Relaxed structures from a DFT study of interstitial O near the interface of HfO2 on Si(001)

They can include metastable forms and reference structures, such as a clean host or a free molecule. Learned potentials proposed many of the starting structures, and made any amorphous part.

A periodic cell (H8Hf78O181Si208, charge -1, net moment 1 μB), relaxed in HSE06:
475
Lattice="10.8885 10.8885 0 -10.8885 10.8885 0 -0.3885 -0.5417 31.6355" pbc="T T T"
O 1.343 9.353 0.179
O 1.344 20.244 0.184
O 1.189 4.14 0.31
O 1.189 15.026 0.309
Si -3.241 8.396 0.401
Si 7.646 8.396 0.402
Si 0.172 10.479 0.403
Si 0.171 21.369 0.407
Si -5.502 10.73 0.455
Si 5.387 10.731 0.455
Si 2.406 3.071 0.561
Si 2.407 13.959 0.557
Si -0.017 5.188 0.665
Si 2.404 8.225 0.706
Si -5.049 15.857 0.738
Si 5.842 15.856 0.737
Si -0.017 16.075 0.663
Si 2.403 19.115 0.709
Si -3.437 14.072 0.77
Si 7.454 14.071 0.771
Si 1.239 1.313 1.689
Si -1.548 9.483 1.703
Si 9.339 9.483 1.705
Si 1.24 12.199 1.685
Si -1.577 4.033 1.945
Si 3.98 4.101 1.937
Si -4.185 6.798 1.899
Si 6.701 6.799 1.9
Si -6.948 9.511 1.888
Si 3.94 9.51 1.885
Si -4.34 12.231 1.877
Si 6.549 12.231 1.878
Si -1.578 14.921 1.943
Si 3.981 14.988 1.934
Si 1.147 6.749 1.975
Si 1.146 17.636 1.974
Si -2.859 10.869 3.128
Si 8.028 10.87 3.13
Si -0.153 2.604 3.158
Si -5.598 8.126 3.235
Si 5.288 8.126 3.235
Si -0.253 8.154 3.21
Si -8.332 10.908 3.186
Si 2.556 10.905 3.183
Si -0.154 13.49 3.152
Si -0.253 19.042 3.21
Si 2.594 5.442 3.279
Si -2.834 5.477 3.305
Si -5.666 13.552 3.301
Si 5.223 13.552 3.301
Si 2.595 16.33 3.277
Si -2.836 16.365 3.303
Si 1.2 4.016 4.535
Si -4.213 9.514 4.531
Si 1.164 9.524 4.523
Si 6.673 9.514 4.531
Si 1.2 14.901 4.528
Si 1.163 20.413 4.522
Si 3.918 6.808 4.628
Si -7.011 12.207 4.638
Si -1.521 12.192 4.55
Si 3.877 12.204 4.634
Si 9.366 12.193 4.553
Si -4.255 14.957 4.58
Si 6.635 14.957 4.58
Si 3.92 17.695 4.626
Si -1.5 6.808 4.662
Si -1.503 17.695 4.66
Si -0.124 5.398 5.931
Si 2.522 8.169 5.924
Si -5.59 10.844 5.919
Si -0.181 10.849 5.931
Si 5.295 10.843 5.92
Si 10.708 10.85 5.931
Si -2.879 13.577 5.907
Si 8.01 13.579 5.91
Si -0.126 16.282 5.923
Si 2.524 19.058 5.919
Si 2.528 2.698 5.962
Si 5.274 5.417 5.957
Si -2.897 8.17 5.952
Si 7.988 8.168 5.951
Si 2.526 13.581 5.955
Si 5.276 16.306 5.957
Si 1.166 1.331 7.291
Si -1.516 4.052 7.267
Si 3.905 4.057 7.314
Si -4.25 6.796 7.291
Si 1.208 6.773 7.306
Si 6.635 6.795 7.292
Si -6.972 9.5 7.269
Si -1.531 9.504 7.317
Si 3.913 9.499 7.274
Si 9.354 9.503 7.312
Si -4.243 12.218 7.283
Si 1.166 12.218 7.292
Si 6.643 12.218 7.282
Si -1.515 14.938 7.263
Si 3.905 14.938 7.303
Si 1.208 17.656 7.291
Si -0.175 2.701 8.648
Si -2.869 5.429 8.614
Si -5.631 8.135 8.641
Si 5.254 8.133 8.646
Si -8.333 10.863 8.615
Si 2.552 10.862 8.62
Si -0.179 13.587 8.646
Si -2.872 16.312 8.608
Si -0.176 19.006 8.645
Si 2.56 5.421 8.687
Si -0.174 8.127 8.662
Si -2.897 10.864 8.671
Si 7.989 10.864 8.669
Si -5.608 13.572 8.652
Si 5.277 13.572 8.651
Si 2.56 16.302 8.669
Si -1.53 1.352 10.004
Si 1.18 4.047 10.029
Si -4.232 4.081 9.962
Si -6.951 6.76 10.017
Si -1.53 6.757 10.021
Si 3.932 6.777 10.04
Si -9.674 9.485 9.962
Si -4.285 9.493 10.011
Si 1.212 9.5 9.986
Si 6.601 9.493 10.01
Si -6.999 12.212 9.998
Si -1.53 12.239 10.011
Si 3.889 12.208 9.999
Si 1.182 14.935 10.016
Si -4.229 14.968 9.966
Si -1.532 17.64 10.009
Si -0.135 -0.029 11.302
Si -2.874 2.757 11.334
Si -8.328 8.127 11.334
Si 7.944 8.085 11.341
Si -0.141 10.876 11.333
Si -2.881 13.634 11.341
Si 2.546 2.678 11.383
Si -5.579 5.397 11.369
Si -0.159 5.414 11.405
Si 5.304 5.389 11.371
Si -2.944 8.092 11.35
Si 2.556 8.149 11.369
Si -5.662 10.854 11.37
Si 5.226 10.851 11.374
Si 2.542 13.569 11.375
Si -0.167 16.293 11.39
Si -1.538 9.487 12.584
Si 9.352 9.485 12.564
Si -4.326 12.324 12.627
Si 6.581 12.32 12.61
Si 1.197 1.288 12.74
Si 3.93 4.038 12.72
Si 1.236 6.778 12.735
Si -7.002 9.453 12.742
Si 3.94 14.914 12.702
Si 1.242 17.649 12.706
Si -1.535 4.072 12.777
Si -4.248 6.719 12.794
Si 6.625 6.729 12.786
Si 3.883 9.483 12.782
Si 1.191 12.22 12.766
Si -1.523 14.945 12.775
Si -2.92 10.928 13.795
Si 7.983 10.925 13.784
Si -0.201 19.03 13.934
Si -0.237 8.126 13.967
Si -0.142 2.679 14.091
Si 2.646 5.418 14.103
Si -5.662 8.079 14.116
Si 5.215 8.067 14.133
Si -8.341 10.818 14.132
Si -5.653 13.583 14.146
Si 5.278 13.591 14.119
Si 2.645 16.289 14.074
Si -2.847 5.418 14.218
Si 2.537 10.875 14.162
Si -0.136 13.606 14.153
Si -2.889 16.259 14.18
Si -4.21 9.58 15.147
Si 6.671 9.592 15.126
Si -1.65 1.315 15.269
Si -1.665 12.206 15.283
Si 1.276 4.034 15.403
Si -9.769 9.415 15.393
Si 1.1 9.45 15.371
Si -1.425 17.66 15.388
Si -1.32 6.706 15.487
Si -6.95 12.126 15.492
Si 3.962 12.196 15.535
Si 1.302 14.975 15.494
Si -4.277 4.044 15.569
Si -6.963 6.714 15.601
Si -4.292 14.926 15.577
Si 3.921 6.732 15.654
Si -2.747 8.299 16.397
Si 8.121 8.369 16.412
Si -0.577 10.598 16.537
Si 10.342 10.616 16.538
Si 1.987 7.708 16.623
Si 1.986 18.5 16.615
Si -5.36 10.871 16.73
Si 5.551 10.878 16.728
Si -3.23 13.181 16.749
Si 7.681 13.189 16.742
Si 0.332 16.753 16.689
Si 0.618 5.75 16.925
Si 2.912 13.85 16.87
Si 5.218 5.23 17.126
Si 5.146 16.088 17.08
O -1.718 9.487 17.185
O 9.19 9.507 17.181
Si 2.603 3.761 17.345
O -3.898 7.66 17.319
O 6.994 7.702 17.327
O -4.284 12.006 17.282
O 6.637 12.006 17.279
O 4.031 14.905 17.536
O -6.653 14.85 17.626
O 2.045 5.216 17.803
H -2.507 2.821 17.939
H -2.536 13.708 17.949
O -0.271 0.44 17.999
H 2.268 8.239 17.976
O -5.891 9.9 17.96
O 5.011 9.918 17.959
O -0.299 11.303 18.004
H 2.188 18.933 18.016
O -0.418 5.397 18.126
O -0.029 16.305 18.198
O 2.353 13.209 18.266
O 2.364 2.558 18.432
O -5.17 5.758 18.512
O 5.825 5.795 18.544
Hf -4.916 8.003 19.009
Hf 6.002 8.011 19.046
Hf -1.664 10.218 19.288
Hf 9.245 10.246 19.287
O -3.18 8.977 19.416
O 7.746 8.987 19.42
Hf 0.993 12.279 19.438
Hf 1.014 1.429 19.459
O -9.201 10.335 19.53
O 1.672 10.3 19.541
O -6.989 7.903 19.574
O 3.932 7.891 19.582
Hf -7.205 10.008 19.709
Hf 3.677 9.989 19.694
O -0.317 2.842 19.808
O -0.311 13.724 19.775
O -2.366 6.154 19.922
O -2.806 11.77 19.887
O 8.082 11.775 19.889
O -2.285 17.049 19.87
Hf -0.827 4.858 19.96
O 4.318 11.947 19.951
O -6.564 11.959 19.955
O 5.95 13.898 20.046
Hf -0.763 15.746 19.95
O -4.904 13.897 20.086
Hf -6.937 14.054 20.215
Hf 3.923 14.052 20.208
O -0.796 8.748 20.319
O -0.756 19.656 20.288
Hf -4.088 4.963 20.45
O 2.473 15.451 20.485
Hf -4.045 15.858 20.461
O -2.415 3.762 20.632
O 2.502 4.558 20.561
O -5.406 9.743 20.63
O 5.494 9.734 20.612
O -2.373 14.668 20.642
O -4.414 7.144 20.74
O -0.394 0.393 20.767
O 6.545 7.146 20.766
O -0.4 11.268 20.762
Hf -4.639 11.792 20.787
Hf 6.238 11.787 20.776
O 4.828 5.072 21.052
Hf 3.333 6.609 21.125
O -8.813 12.851 21.098
O 2.083 12.868 21.051
O 4.797 15.953 21.058
Hf 3.334 17.521 21.136
Hf -2.54 7.848 21.177
Hf -2.478 18.754 21.177
Hf -1.682 2.011 21.374
Hf -1.673 12.898 21.364
O 0.332 5.286 21.531
Hf -10.033 9.594 21.47
Hf 0.851 9.582 21.469
O 0.339 16.171 21.54
O 1.514 7.651 21.575
O -7.952 10.085 21.634
O 2.945 10.071 21.622
O 1.512 18.545 21.578
O -3.288 9.905 21.907
O 7.615 9.892 21.901
O -3.558 12.82 22.199
O 7.31 12.823 22.189
O 4.03 13.779 22.24
Hf 1.648 3.822 22.297
O -6.491 7.687 22.335
O 4.417 7.668 22.319
O -6.839 13.772 22.26
Hf 1.658 14.702 22.278
O -1.756 6.369 22.443
O -1.751 17.245 22.435
O -4 4.952 22.498
O -3.986 15.832 22.509
O -0.238 2.828 22.57
O 5.24 11.36 22.644
O -0.223 13.712 22.551
Hf 5.701 9.099 22.742
O -5.646 11.37 22.656
Hf -7.694 11.774 22.739
Hf 3.192 11.755 22.727
Hf -5.2 9.123 22.756
O -0.723 19.625 22.826
O 3.046 5.453 22.946
O -0.699 8.751 22.866
O 3.03 16.336 22.932
Hf 0.154 6.774 22.993
Hf 0.157 17.661 22.998
O -3.486 7.967 23.247
Hf -5.875 15.425 23.223
Hf 5.005 15.426 23.223
O 7.421 7.97 23.266
O -9.829 10.634 23.277
O 1.088 10.651 23.256
O -1.642 11.646 23.398
O 9.225 11.655 23.401
O 2.031 2.258 23.69
Hf -2.274 9.761 23.716
Hf 8.611 9.759 23.721
O 2.038 13.149 23.668
Hf -3.057 6.014 24.026
Hf -3.052 16.904 24.026
Hf 0.204 1.483 24.09
O 0.866 5.056 24.061
Hf -4.125 12.385 24.099
Hf 0.213 12.372 24.081
Hf 6.772 12.381 24.095
O 0.863 15.941 24.061
O 1.635 7.737 24.348
O 1.627 18.626 24.35
O -4.223 10.364 24.443
O 6.67 10.364 24.437
O -4.915 14.142 24.42
O 5.961 14.135 24.405
O -5.159 5.994 24.522
O 5.736 5.996 24.524
O -7.583 10.634 24.49
O 3.31 10.638 24.487
O -0.951 6.654 24.849
O -5.916 8.589 24.764
O 4.978 8.587 24.756
O -0.952 17.548 24.848
Hf 2.617 6.005 24.946
Hf 2.612 16.892 24.945
O 3.665 4.256 25.093
O 3.662 15.145 25.086
O -2.341 4.423 25.226
O -2.337 15.313 25.226
Hf -9.227 9.592 25.256
Hf 1.665 9.589 25.251
O 0.244 2.862 25.547
O 0.25 13.75 25.54
O -5.771 12.229 25.6
O 5.129 12.226 25.602
O -2.032 9.613 25.708
O 8.862 9.613 25.711
Hf -0.371 4.809 25.772
O -3.235 7.047 25.849
O -10.153 11.3 25.799
O 0.737 11.298 25.788
O -2.906 12.405 25.766
O 7.984 12.407 25.769
Hf -0.371 15.694 25.77
Hf -6.096 10.276 25.89
Hf 4.798 10.273 25.882
O -3.232 17.928 25.86
Hf -5.211 7.257 26.107
Hf 5.681 7.256 26.107
Hf -6.503 13.896 26.4
Hf 4.388 13.894 26.392
O 1.415 5.661 26.548
O -7.231 6.832 26.493
O 3.662 6.833 26.496
O 1.415 16.549 26.546
Hf -1.47 7.776 26.567
Hf -1.47 18.662 26.573
O 0.348 8.726 26.726
O 0.349 19.611 26.733
O -7.825 9.493 26.781
O 3.065 9.492 26.773
Hf -3.079 3.288 26.862
O -4.942 4.177 26.909
Hf -3.082 14.177 26.856
O -4.943 15.068 26.914
O -4.66 9.192 27.057
O 6.23 9.191 27.054
Hf -2.865 10.756 27.312
Hf 8.025 10.756 27.316
O 2.522 13.585 27.343
Hf 0.493 1.83 27.362
O 2.52 2.697 27.351
O -1.102 3.391 27.366
Hf 0.493 12.717 27.355
O -1.103 14.275 27.361
O -0.983 5.996 27.517
O -0.98 16.881 27.517
O -1.052 0.496 27.867
O -6.376 11.203 27.947
O 4.513 11.202 27.944
O -1.052 11.384 27.861
O -3.767 12.588 28.032
O 7.125 12.589 28.037
O -4.777 6.731 28.127
Hf 2.334 6.651 28.116
O 6.111 6.731 28.13
Hf 2.333 17.541 28.115
O -1.975 8.904 28.214
O 8.914 8.904 28.218
O 1.446 11.105 28.547
O -9.442 11.106 28.555
O -3.057 4.328 28.745
O 3.682 5.279 28.688
Hf -0.06 9.723 28.685
O -3.054 15.215 28.744
O 3.681 16.169 28.686
Hf -0.058 20.612 28.689
Hf -7.757 9.925 28.784
Hf 3.13 9.924 28.776
O -6.146 13.832 28.783
O 4.742 13.832 28.777
Hf -5.031 4.881 28.892
Hf -5.028 15.77 28.894
Hf -0.788 4.627 29.027
O -9.232 8.453 28.986
O 1.656 8.453 28.979
Hf -0.789 15.511 29.024
O 0.542 2.977 29.093
O 0.543 13.862 29.086
Hf 2.515 3.613 29.168
O 1.212 5.358 29.19
Hf -4.512 8.483 29.182
Hf 6.375 8.483 29.183
O -3.934 10.442 29.185
O 6.953 10.442 29.184
Hf 2.516 14.501 29.162
O 1.212 16.244 29.187
O -6.485 8.476 29.279
O 4.401 8.478 29.279
Hf -5.236 12.047 29.28
Hf 5.65 12.047 29.278
O -3.396 7.378 30.511
O 7.491 7.377 30.512
O -0.655 10.234 30.521
O 10.232 10.234 30.525
O -6.407 10.897 30.684
O 4.485 10.901 30.686
O -5.507 4.843 30.813
O -8.117 13.326 30.764
O 2.771 13.327 30.759
O -5.508 15.734 30.815
O -1.103 5.106 30.925
H -3.613 13.189 30.929
H 7.279 13.187 30.93
O -1.101 15.992 30.922
H 2.663 7.005 31.186
H 2.663 17.897 31.189
O -4.778 9.039 31.621
O 6.111 9.04 31.62

A periodic cell (H8Hf78O181Si208, charge -2), relaxed in HSE06:
475
Lattice="10.8885 10.8885 0 -10.8885 10.8885 0 -0.3885 -0.5417 31.6355" pbc="T T T"
O 6.571 9.647 0.085
O -4.247 9.711 0.087
O 1.401 9.412 0.179
O 1.396 20.282 0.166
O 1.214 4.168 0.348
O 1.218 15.068 0.312
Si 7.682 8.431 0.448
Si -3.183 8.458 0.415
Si 0.188 10.493 0.392
Si 0.203 21.383 0.398
Si -5.361 10.857 0.507
Si 2.425 3.091 0.586
Si 5.497 10.819 0.567
Si 2.411 13.972 0.567
Si -0.001 16.113 0.64
Si -0.001 5.214 0.672
Si 2.455 8.28 0.712
Si 5.878 15.871 0.739
Si 2.469 19.168 0.699
Si -3.38 14.113 0.808
Si 7.503 14.098 0.812
Si -5.015 15.875 0.765
Si 1.252 1.335 1.698
Si -1.496 9.506 1.741
Si 9.388 9.507 1.733
Si 1.237 12.228 1.691
Si -4.161 6.838 1.884
Si 6.72 6.828 1.927
Si -6.883 9.589 1.858
Si 3.981 9.568 1.906
Si 4.01 15.002 1.928
Si 1.185 17.682 1.945
Si -1.548 4.077 1.985
Si 4.011 4.12 1.957
Si 1.18 6.793 1.965
Si -4.258 12.305 1.978
Si 6.633 12.287 1.99
Si -1.541 14.981 1.971
Si -0.128 2.633 3.18
Si -5.573 8.174 3.221
Si -0.209 8.181 3.235
Si -8.298 10.937 3.184
Si -2.8 10.901 3.175
Si 2.57 10.944 3.195
Si 8.095 10.892 3.187
Si -0.133 13.532 3.171
Si -0.206 19.065 3.223
Si -2.824 5.525 3.319
Si 2.618 5.477 3.28
Si 5.309 8.165 3.257
Si 5.245 13.6 3.341
Si -2.812 16.408 3.333
Si 2.619 16.362 3.257
Si -5.635 13.601 3.351
Si 1.224 4.053 4.545
Si -4.191 9.547 4.541
Si -9.69 9.557 4.532
Si 1.19 9.561 4.546
Si 1.225 14.947 4.531
Si -4.24 4.121 4.608
Si -6.951 6.847 4.611
Si 3.935 6.843 4.641
Si 6.7 9.545 4.556
Si -1.485 12.236 4.587
Si 9.409 12.228 4.596
Si -4.231 15.007 4.619
Si -1.484 6.845 4.677
Si -6.994 12.24 4.653
Si 3.886 12.245 4.653
Si -1.474 17.737 4.679
Si -2.867 2.724 5.927
Si -0.113 5.427 5.941
Si -8.344 8.195 5.929
Si 2.541 8.202 5.941
Si -5.576 10.872 5.931
Si 5.309 10.878 5.932
Si -2.862 13.612 5.934
Si -0.105 16.315 5.939
Si -0.144 -0.013 5.957
Si 2.545 2.731 5.976
Si -5.61 5.467 5.968
Si 5.289 5.46 5.983
Si -2.884 8.206 5.966
Si 8.012 8.201 5.974
Si -0.154 10.887 5.957
Si 2.537 13.63 5.968
Si 1.188 1.364 7.312
Si -1.507 4.085 7.28
Si 3.918 4.091 7.329
Si -4.248 6.838 7.302
Si 1.214 6.807 7.314
Si 6.652 6.833 7.314
Si -6.961 9.528 7.281
Si -1.526 9.547 7.328
Si 3.928 9.536 7.288
Si 9.373 9.538 7.334
Si -4.236 12.251 7.299
Si 1.18 12.269 7.307
Si 6.651 12.253 7.298
Si -1.5 14.976 7.283
Si 3.908 14.987 7.321
Si 1.22 17.692 7.312
Si -2.876 5.46 8.614
Si -8.322 10.888 8.632
Si 2.564 10.912 8.621
Si -2.86 16.344 8.628
Si -0.171 2.727 8.658
Si 2.562 5.452 8.695
Si -5.629 8.168 8.661
Si -0.175 8.164 8.664
Si 5.265 8.168 8.661
Si -2.896 10.897 8.691
Si 7.997 10.893 8.685
Si -5.604 13.602 8.67
Si -0.176 13.62 8.67
Si 5.275 13.609 8.658
Si 2.558 16.338 8.702
Si -0.167 19.039 8.673
Si -1.525 1.379 10.019
Si -4.239 4.116 9.966
Si 1.179 4.076 10.032
Si -6.955 6.807 10.046
Si -1.546 6.796 10.012
Si 3.933 6.812 10.043
Si -9.672 9.525 9.991
Si -4.293 9.529 10.03
Si 6.607 9.521 10.03
Si 1.204 9.561 9.968
Si -6.997 12.238 10.013
Si 3.894 12.245 10.014
Si -1.539 12.279 10.032
Si -4.224 15 9.979
Si 1.176 14.964 10.048
Si -1.528 17.672 10.036
Si -0.134 0.009 11.338
Si -2.891 2.778 11.328
Si 2.549 8.218 11.33
Si -0.15 10.91 11.343
Si 2.536 2.7 11.388
Si -5.59 5.421 11.381
Si -0.187 5.445 11.379
Si 5.303 5.42 11.375
Si -2.956 8.119 11.361
Si 7.943 8.111 11.369
Si -8.333 8.172 11.375
Si -5.672 10.881 11.395
Si 5.228 10.881 11.385
Si 2.537 13.589 11.398
Si -2.894 13.665 11.371
Si -0.18 16.316 11.427
Si 1.201 6.854 12.649
Si -1.57 9.535 12.591
Si 9.355 9.509 12.589
Si 6.589 12.333 12.624
Si 3.923 4.062 12.706
Si -4.35 12.358 12.651
Si 3.937 14.935 12.721
Si 1.244 17.667 12.73
Si 1.184 1.345 12.782
Si -1.554 4.091 12.754
Si 6.614 6.75 12.809
Si -4.279 6.76 12.805
Si -7.023 9.51 12.794
Si 3.872 9.514 12.779
Si 1.178 12.239 12.79
Si -1.554 14.975 12.819
Si -2.95 10.961 13.823
Si 7.994 10.952 13.816
Si -0.241 8.176 13.942
Si 2.609 5.518 13.965
Si -0.206 19.035 13.952
Si -0.161 2.768 14.109
Si -5.693 8.102 14.148
Si 5.196 8.102 14.133
Si 5.267 13.591 14.122
Si 2.649 16.306 14.102
Si -2.91 5.391 14.188
Si -8.358 10.882 14.195
Si 2.525 10.879 14.181
Si -5.685 13.605 14.165
Si -0.148 13.63 14.173
Si -2.942 16.27 14.24
Si 6.671 9.599 15.136
Si -4.281 9.641 15.174
Si -1.628 1.348 15.294
Si 1.261 4.224 15.317
Si -1.695 12.249 15.302
Si -1.48 6.811 15.403
Si -9.773 9.417 15.404
Si 1.086 9.441 15.398
Si -1.432 17.659 15.405
Si 3.96 12.196 15.542
Si 1.306 14.985 15.512
Si -4.297 4.028 15.583
Si -6.967 6.72 15.65
Si 3.859 6.73 15.581
Si -7.02 12.242 15.611
Si -4.388 14.944 15.646
Si -2.86 8.374 16.443
Si 8.108 8.357 16.423
Si -0.601 10.618 16.52
Si 10.343 10.611 16.544
Si 1.941 7.635 16.617
Si 0.288 5.886 16.666
Si 5.546 10.874 16.735
Si 0.328 16.755 16.711
Si 1.978 18.515 16.653
Si 2.651 3.043 16.773
Si -5.403 10.933 16.784
Si -3.257 13.225 16.792
Si 7.679 13.184 16.761
Si 2.913 13.846 16.882
Si 4.954 5.187 17.129
Si 5.16 16.075 17.117
O -1.743 9.498 17.174
O 9.17 9.507 17.155
O 6.995 7.665 17.331
O -4.277 12.026 17.31
O 6.625 12.008 17.286
O -3.969 7.724 17.389
O 3.795 4.031 17.53
O 4.038 14.892 17.558
O 1.425 2.599 17.705
O 4.994 9.901 17.949
O -0.262 0.367 18.02
H -2.531 2.843 17.958
H 2.181 8.055 18.015
O -5.889 9.976 18.047
O -0.288 11.291 17.988
H -2.52 13.744 17.967
H 2.185 18.964 18.045
O -0.069 5.401 18.165
O -0.028 16.263 18.205
O 2.358 13.165 18.258
O -5.085 5.694 18.535
O 5.537 5.867 18.491
O -7.635 12.233 18.883
Hf 5.979 7.979 19.041
Hf -5.007 7.979 19.117
Hf 1.183 1.402 19.312
Hf -1.61 10.158 19.27
Hf 9.283 10.211 19.28
O 7.743 8.964 19.413
Hf 1.004 12.234 19.442
O -6.996 7.648 19.52
O -3.186 9.004 19.48
O -9.23 10.197 19.526
O 1.686 10.251 19.514
O 3.9 7.882 19.607
Hf 3.691 9.962 19.702
Hf -7.237 10.373 19.692
O -4.957 14.206 19.681
O -0.319 13.671 19.791
O -2.324 17 19.804
O -0.191 2.809 19.905
Hf -0.729 4.775 19.926
O -2.32 6.108 19.855
O -2.748 11.7 19.919
O 8.125 11.752 19.852
Hf -0.813 15.697 19.94
O 4.366 11.905 19.954
O 6.004 13.846 20.012
O -0.727 8.661 20.233
Hf -6.801 13.861 20.239
Hf 3.977 13.986 20.204
O -0.741 19.573 20.213
Hf -4.05 4.876 20.427
O 2.475 15.36 20.429
O 2.632 4.385 20.512
Hf -4.074 15.838 20.486
O -2.351 3.716 20.581
O -5.518 9.48 20.619
O 5.499 9.685 20.618
O 6.536 7.113 20.75
O -2.398 14.617 20.679
O -0.367 0.323 20.759
O -0.371 11.2 20.753
Hf 6.31 11.713 20.767
O -6.231 11.874 20.768
O -4.368 7.158 20.886
Hf -4.365 11.2 21.039
O 2.096 12.8 21.044
O 4.816 15.86 21.018
Hf 3.199 17.348 20.992
Hf -2.399 7.725 21.144
O -8.726 12.8 21.122
Hf -2.452 18.726 21.135
O 4.889 5.096 21.245
Hf 3.408 6.55 21.177
Hf -1.594 1.957 21.348
Hf -10.027 9.535 21.424
Hf -1.677 12.863 21.361
O 0.428 5.194 21.486
Hf 0.88 9.504 21.454
O 0.345 16.086 21.495
O 1.473 18.46 21.533
O 1.538 7.581 21.595
O -7.998 10.112 21.648
O 2.93 10.056 21.624
O -3.267 9.723 21.932
O 7.615 9.904 21.893
O 7.363 12.782 22.141
Hf 1.701 3.666 22.236
O -3.597 12.681 22.219
O 4.059 13.692 22.227
O 4.394 7.693 22.349
Hf 1.633 14.599 22.253
O -1.706 6.22 22.409
O -6.655 7.397 22.356
O -6.625 13.69 22.391
O -1.781 17.144 22.361
O -3.975 4.901 22.456
O -0.185 2.745 22.605
Hf -5.231 8.624 22.635
O 5.28 11.319 22.647
O -0.251 13.632 22.574
O -3.943 15.685 22.574
Hf -7.419 11.709 22.735
Hf 3.239 11.715 22.731
O -0.833 19.489 22.69
O -0.736 8.61 22.758
Hf 5.725 9.084 22.762
O 2.986 16.142 22.891
O 3.064 5.356 22.964
Hf 0.206 6.64 22.985
O -5.406 10.852 22.957
Hf 0.126 17.583 22.951
O 7.428 7.949 23.238
Hf 5.026 15.356 23.191
O -3.39 7.863 23.331
O 1.026 10.487 23.301
O -1.625 11.484 23.306
Hf -5.826 15.348 23.309
O -10.048 10.36 23.383
O 9.207 11.641 23.429
O 2.105 2.057 23.636
O 2.006 13.041 23.642
Hf -2.195 9.61 23.717
Hf 8.656 9.721 23.692
Hf -3.03 5.89 24.027
O 0.817 15.849 24.014
Hf -3.062 16.901 23.985
Hf 0.274 1.355 24.082
O 0.883 4.947 24.053
Hf 0.179 12.268 24.086
Hf 6.847 12.339 24.053
Hf -4.089 12.349 24.174
O 6.072 14.099 24.308
O 1.608 18.487 24.3
O 1.627 7.629 24.357
O 6.685 10.32 24.441
O -7.645 10.411 24.392
O -5.145 5.947 24.472
O 5.719 5.993 24.512
O 3.31 10.579 24.473
O -5.733 8.545 24.661
O -4.667 14.146 24.721
O -0.952 6.546 24.823
O 4.996 8.55 24.778
O -0.964 17.537 24.804
Hf 2.6 16.761 24.871
Hf 2.629 5.887 24.953
O 3.716 4.149 25.114
O -4.01 10.538 25.11
O 3.697 15.034 25.075
O -2.32 4.315 25.203
Hf -9.275 9.469 25.183
Hf 1.654 9.507 25.222
O -6.032 12.218 25.241
O -2.313 15.354 25.156
O 0.285 2.758 25.534
O 0.251 13.681 25.519
O -1.832 9.468 25.638
O 5.129 12.223 25.577
O -2.611 12.536 25.608
Hf -0.357 4.68 25.75
O 8.888 9.565 25.683
Hf -6.088 10.244 25.711
Hf -0.386 15.623 25.729
O -10.079 11.224 25.83
O 0.733 11.216 25.79
O 7.985 12.339 25.787
O -3.234 6.904 25.891
Hf 4.828 10.255 25.863
O -3.258 17.88 25.87
Hf -5.209 7.181 26.117
Hf 5.66 7.209 26.136
O -7.235 6.722 26.418
Hf -6.452 13.79 26.436
O 1.412 5.526 26.535
O 3.628 6.77 26.505
Hf 4.337 13.814 26.459
O 1.4 16.435 26.477
Hf -1.446 7.632 26.569
Hf -1.486 18.607 26.551
O -7.768 9.321 26.67
O 3.078 9.42 26.732
Hf -3.19 14.239 26.665
O 0.358 19.508 26.737
O 0.377 8.593 26.757
Hf -3.1 3.232 26.858
O 5.92 15.017 26.888
O -5.052 15.195 26.936
O -4.731 9.069 27.035
Hf -2.967 10.736 26.985
O 6.224 9.178 27.065
Hf 8.035 10.726 27.302
Hf 0.384 12.659 27.33
O -1.186 14.237 27.293
Hf 0.525 1.754 27.354
O 2.531 2.665 27.36
O -1.108 3.29 27.352
O 2.459 13.525 27.357
O -0.963 5.875 27.502
O -4.119 12.567 27.517
O -0.996 16.826 27.484
O -6.472 11.242 27.791
O -1.146 11.307 27.767
O -1.027 0.42 27.863
O 4.462 11.192 27.936
O 7.133 12.561 28.041
Hf 2.256 17.427 28.03
Hf 2.243 6.585 28.094
O -4.841 6.708 28.166
O 6.057 6.763 28.187
O -2.053 8.781 28.158
O 8.922 8.854 28.204
O -9.421 11.017 28.544
O 1.356 11.052 28.521
Hf -0.176 9.688 28.641
Hf -7.761 9.81 28.579
O -3.078 4.293 28.727
Hf 3.035 9.871 28.67
O -3.109 15.148 28.694
O 3.621 16.111 28.67
Hf -0.059 20.541 28.682
O 3.626 5.301 28.765
O -6.162 13.842 28.797
O 4.713 13.8 28.763
Hf -5.064 4.84 28.875
O -9.183 8.344 28.933
Hf -5.069 15.776 28.906
Hf -0.807 4.523 29.028
O 1.632 8.391 28.97
O -3.873 10.535 28.967
Hf -0.897 15.438 28.977
O 0.539 2.9 29.101
Hf -4.385 8.525 29.096
Hf -5.275 12.01 29.13
O 0.442 13.796 29.067
O 1.143 16.168 29.132
Hf 2.506 3.584 29.174
O 1.157 5.294 29.192
Hf 6.37 8.506 29.218
O 6.977 10.436 29.172
Hf 2.424 14.447 29.155
Hf 5.63 12.012 29.27
O -6.321 8.725 29.395
O 4.426 8.657 29.413
O -3.343 7.458 30.524
O -0.689 10.178 30.508
O 10.237 10.198 30.515
O 7.495 7.412 30.555
O 2.719 13.288 30.749
O -5.486 4.818 30.805
O -6.133 11.144 30.788
O -8.126 13.329 30.783
O -5.494 15.739 30.844
O -1.113 5.057 30.923
O 4.686 11.107 30.862
O -1.117 15.959 30.894
H -3.526 13.203 30.988
H 7.348 13.18 30.992
H 2.715 7.05 31.201
H 2.721 17.933 31.185
